First-principles data

orthorhombic CdGe2MgO8Zn2 [Imm2, #44] by PBE+D3(BJ) (remark: doubtful: it includes the strain energy of another functional's geometry) → energy relative to the composition-weighted average of CdZnGeO4 and MgZnGeO4 in their Imma forms 12.98 meV atom⁻¹